Computed values

r2SCAN+rVV10 gives Ba1 S6 Te3 (space group Cmc2$_{1}$) a mean electron mass of 0.58 electron masses.
r2SCAN+rVV10 gives Cs2 H1 Sb1 (space group Pnma) a distance to the next valence band of 0.00 eV.
r²SCAN gives Ca1 In6 Pt3 (space group P2$_{1}$/m) a mean Bader charge (Ca) of 1.40 e, a mean Bader charge (Pt) of -1.39 e and a mean Bader charge (In) of 0.46 e.
r2SCAN+rVV10 predicts that Ba4 Zn3 (space group I4/mmm) has a volume of 38.7 Å³ per atom.